First-principles data

Within rev-vdW-DF2, an ordered monolayer of the sulfonic acid C18H38O3S (R-SO3H → RSO3* + H*, R = octadecyl, H* on a surface anion) on bare rutile SnO2(110) (4.66 molecules per nm², 2 per cell) (remark: this kind of calculation missed its lab check; sensitive to the slab's thickness; such changes were mostly too negative; not every molecule is bonded to the surface) is found to have a ΔWF upon coating (vacuum-level offset, band bending not included) of -1.26 eV.

a free-standing (101) slab of tetragonal (P42/nmc) HfO$_2$ with 5 cation layers (H$_2$O adsorbed on both surfaces at 6 per 45 Å² each, indexed to lattice parameters 3.6, 3.6 and 5.2 Å) was studied in r2SCAN+rVV10 (remark: not checked against measurements; the bare film is only metastable; some molecules are loosely bound and turn easily; sensitive to the arrangement of H), where its IP − IP_bare (each from the bulk valence band edge and averaged over both faces) equals -2.04 eV.

Within HSE06 on r2SCAN geometries, a Ga atom (bonded to 4 O at 1.85 to 1.89 Å) in amorphous In-Ga-O with In:Ga = 1:5 (pristine, quenched model 6) (remark: such values missed their lab check; a learned potential made the glass) is found to have a NQCC C_Q for Ga-71 of 25.0 MHz.

An O atom (neighbours Ga at 1.85 Å (which has 5 O), In at 2.09 Å (5 O), In at 2.12 Å (4 O); 2.53 Å from the defect) at an O vacancy holding one H (charge +1; as H on metal; the missing O was bonded to 2 In, 1 Ga and 1 Zn; nearest metals In at 2.0 Å, In at 2.1 Å, Ga at 2.7 Å, Zn at 2.9 Å and Zn at 3.0 Å) in amorphous InGaZnO_x (In/Ga/Zn molar ratio 3/2/1) was studied in HSE06 on r2SCAN geometries (remark: such values missed their lab check; a learned potential made the glass), where its ¹⁷O quadrupolar coupling constant C_Q equals 5.28 MHz and its asymmetry parameter η of the electric field gradient tensor equals 0.05.

Within RPBE//r2SCAN+rVV10, the reaction N2H4 → NH2* + NH2* (dissociative adsorption) on bare Cu(110) (1.08 nm² cell) (remark: r2SCAN+rVV10 missed its lab check on barriers; a structure isn't fully relaxed) is found to have a ΔE‡ (from the adsorbed state) of 0.78 eV, an apparent activation energy (TS relative to the separated reactants) of 0.32 eV and a reverse barrier height E$_b$,rev of 2.35 eV.

The reaction N(surface) + 3 HF(g) → 3 F(surface) + NH3(g) on F-modified AlN(0001) surface (3 F per 4 top Al) after exchanging 4.0 N per nm² for 3 F each (in-plane supercell area: 1.00 nm2) was studied in RPA@PBEsol//r2SCAN+rVV10 (remark: not checked against measurements; a rebuilt layer, which a real surface needn't reach; the polar slab has an unscreened field), where its cumulative average reaction energy up to this coverage, starting from zero equals -4.26 eV.

Within DFT (r2SCAN), an O atom (neighbours In at 2.05 Å (which has 3 O), In at 2.06 Å (5 O), In at 2.09 Å (4 O); 4.13 Å from the defect) at an O vacancy (charge +1; the missing O was bonded to 2 In and 1 Zn; nearest metals In at 2.1 Å, Zn at 2.4 Å, Zn at 2.8 Å, Zn at 3.7 Å and Ga at 4.0 Å) in reduced-density amorphous InGaZnO$_4$ (ρ = 4.75 g cm⁻³) (remark: a learned potential made the glass; this form is never the stable one in HSE06) is found to have a s-like net spin within the atom's PAW radius of 0.006 electrons and a p-orbital spin population in the atom's PAW sphere of 0.058 electrons.

Within DFT (r2SCAN), decohesion between adjacent (10$\bar{1}$0) planes in trigonal Ni$_2$Al$_3$ in No. 164 (D5_13 structure, cut at an interplanar spacing of 1.16 Å, one fracture surface Al-terminated, the other terminated by both Ni and Al) (remark: not checked against measurements) is found to have a relaxed cleavage energy (sum over both faces, 1×1 cell) of 3.99 J/m2, a rigid W$_{sep}$ (both faces together, unrelaxed) of 4.26 J/m2, an ideal cleavage strength (rigid separation) of 26.2 GPa, an opening displacement at peak traction of 0.6 Å and an unrelaxed cleavage energy per broken bond of 0.52 eV.

Si–Ge bond oxidation in Si(OH)$_3$-Ge(SiH$_3$)$_3$ (SiGe model cluster) by aqueous HO$_2$⁻ (3 more waters included explicitly, 1 mol dm⁻³ etchant, oxidation proceeds stepwise) was studied in ωB97M-V/C-PCM//B3LYP-D4 (remark: this method missed its lab check; another path, with a much lower barrier, may be taken instead; ωB97M-V's barriers for Ge and SiGe are far above those from measured etch rates), where its Gibbs energy of activation at 25 °C taken as the largest increase from the reactants or any preceding minimum equals 52.4 kJ/mol and its log₁₀(k$_{TST}$/s⁻¹) per bond (25 °C, [etchant] = 1 M) equals 3.6.

the reaction Si2H6* → SiH3SiH2* + H* on Ni/Si-terminated NiSi(111) precovered with 2.6 PF3 per nm² (1.16 nm² cell) was studied in r2SCAN+rVV10//rev-vdW-DF2 (remark: the same calculation in rev-vdW-DF2 missed its lab check on clean surfaces' barriers; the layer rearranges into a higher form than its reference, and a lower one may exist; it binds differently on the clean surface; the clean surface's value is doubtful), where its E$_{TS}$(covered) − E$_{TS}$(clean), both relative to the gas phase equals 0.46 eV.

Within RPBE//rev-vdW-DF2, AlCl3(ad) → AlCl2(ad) + Cl(ad) on Al/Rh-terminated RhAl(110) precovered with CH2CHCH2 at 3.0 × 10¹⁴ cm⁻² (in-plane cell area 1.01 nm²) is found to have a barrier height from the adsorbed reactant to the transition state of 0.90 eV and a transition-state energy relative to the gas-phase reactant of 0.08 eV.

Within RPBE//r2SCAN+rVV10, the reaction O(surface) + 1/2 S2(g) → S(surface) + 1/2 O2(g) on initially bare tetragonal SrTiO3(001), TiO2-ended, after replacing 14.9 O per nm² by S (in-plane supercell area: 1.21 nm2) (remark: not checked against measurements; a rebuilt layer, which a real surface needn't reach) is found to have a cumulative average reaction energy up to this coverage, starting from zero of 1.68 eV.

Within ωB97X-D3(BJ), the homogeneous gas reaction Al(C$_2$H$_5$)$_3$ + Br → Al(CH$_3$CH)(C$_2$H$_5$)$_2$ + HBr (abstraction by Br) is found to have a first reactant's reacting C–H bond length of 1.11 Å, a MBO of the reacting C–H bond in reactant 1 of 0.90, an Al partial charge in the first reactant (Hirshfeld scheme) of 0.57 e and a Hirshfeld charge q(C) at the first reactant's reaction site of -0.26 e.

a free-standing (112) slab of tetragonal (P42/nmc) Hf$_{0.5}$Zr$_{0.5}$O$_2$ with 8 cation layers (indexed with a = 3.6 Å, b = 3.6 Å, c = 5.2 Å, Hf and Zr on alternating planes, each surface with 1 NH in place of O per 37 Å²) was studied in r2SCAN+rVV10 (remark: not checked against measurements; it may have no barrier to the lower form; only metastable), where its effective coordination number in cation layer 1 from the surface, averaged over both faces equals 5.3, its effective coordination number in cation layer 2 from the surface, averaged over both faces equals 6.25, its effective coordination number in cation layer 3 from the surface, averaged over both faces equals 6.85 and its effective coordination number in cation layer 4 from the surface, averaged over both faces equals 6.4.

A Ga atom (bonded to 4 O; 3.66 Å from the defect) (the higher in coupling of 2 such) at interstitial H (charge -1; as H on metal; nearest metals Ga at 1.6 Å, Ga at 2.4 Å, Zn at 3.0 Å, Zn at 3.2 Å and Zn at 3.3 Å) in amorphous Ga-Zn-O with Ga:Zn = 1:2 was studied in HSE06 on r2SCAN geometries (remark: such values missed their lab check; a learned potential made the glass; usually not the lowest form at this charge; includes a lasting rearrangement of the glass), where its NQCC C_Q for Ga-71 equals 15.1 MHz.

An O atom (bonded to 2 Ga and 1 Zn; 2.36 Å from the defect) at an O vacancy (charge +2; the missing O was bonded to 2 In and 1 Ga; nearest metals Ga at 2.0 Å, In at 2.4 Å, In at 2.4 Å, Zn at 3.1 Å and Ga at 3.3 Å) in amorphous InGaZnO_x (In/Ga/Zn molar ratio 2/1/2) was studied in LAK on r2SCAN geometries (remark: such values missed their lab check; a learned potential made the glass), where its ¹⁷O quadrupolar coupling constant C_Q equals 4.74 MHz.

Within rev-vdW-DF2, the reaction Ru(tmm)(CO)3* → Ru(tmm)(CO)2* + CO* on Ru(10-15) precovered with 8.9 NH per nm² (1.69 nm² cell, tmm: trimethylenemethane) is found to have a Ru-O separation at the saddle point for the dissociating bond of 2.65 Å, an imaginary frequency of the transition state (magnitude, rigid slab) of 116 1/cm, a net adsorbate charge at the transition state from Bader analysis of -1.17 e and a ΔZPE‡ (forward) of -0.02 eV.

the reactant complex of the gas-phase protolysis Ta(NH2)3Cl2 + NH3 → Ta(NH2)4Cl + HCl (singlet) was studied in ωB97X-D3(BJ), where its hydrogen–chlorine distance for the bond that the reaction forms equals 2.65 Å and its H-Cl Mayer bond order (bond formed by the reaction) equals 0.00.

An O atom (bonded to 3 Ga; to 4 Ga without the defect; 2.71 Å from the defect) at an O vacancy holding two H (charge 0; as two H on metals; the missing O was bonded to 2 Ga and 1 Zn; nearest metals Ga at 2.0 Å, Zn at 2.0 Å, Ga at 2.3 Å, Ga at 3.2 Å and Ga at 3.2 Å) in amorphous Ga-Zn-O with Ga:Zn = 2:1 was studied in LAK on r2SCAN geometries (remark: such values missed their lab check; a learned potential made the glass), where its ¹⁷O quadrupolar coupling constant C_Q equals 3.84 MHz.

Within RPBE at r2SCAN's lattice, a Cu-for-Zn substitution paired with a Si-for-Zn substitution in zincite (ZnO) (q = +1, point group C1) is found to have an average distance between the defect Si atom and 4 neighboring O atoms of 1.665 Å.

O vacancy with added N near the amorphous SiO$_2$/amorphous InGaZnO$_4$ interface (distance from interface 1 into the amorphous InGaZnO$_4$: 3.3 Å) was studied in TASK (remark: one site in one model; shallow levels aren't counted; the passivant doesn't stay bonded at the defect; includes a wider rearrangement of the stack; a more oxidized form may be more stable), where its stable charge state q at E$_F$ = E$_V$ (amorphous InGaZnO$_4$) equals 5 e.

Within DFT (LDA), vacancy-compensated, anion-doped Pca2₁ ZrO$_2$ with N on 3.12% of anion sites and 1.56% of O sites empty ((111) film, in-plane strain 0% (biaxial), Zr$_{32}$O$_{61}$N$_2$ cell, uniform P → −P with polar and spacer layers swapped) (remark: the same calculation in r2SCAN+rVV10 missed its lab check; real films switch at far lower fields) is found to have an intrinsic switching field from the maximum slope of the energy path, forward of 10.5 MV/cm and a homogeneous-switching coercive field from the path's steepest slope, backward of 6.5 MV/cm.

A Zn atom (bonded to 5 O; 2.58 Å from the defect) at interstitial H (charge -1; as a hydroxyl; nearest metals Ga at 2.5 Å, Ga at 2.5 Å, Ga at 2.5 Å, Zn at 2.6 Å and Ga at 3.2 Å) in amorphous Ga-Zn-O with Ga:Zn = 5:1 was studied in LAK on r2SCAN geometries (remark: such values missed their lab check; a learned potential made the glass; metals trap two of the electrons), where its electric quadrupole interaction constant C_Q(⁶⁷Zn) equals -18.6 MHz.

Within RPBE//rev-vdW-DF2, the reaction Hf(NH2)Cp2Cl2* → HfCp2(NH)Cl2* + H* on Hf/N-terminated HfN(100) (remark: an adsorbate's ring lies on the surface, and has nearly left its metal) is found to have a barrier height from the adsorbed reactant to the transition state of 1.06 eV.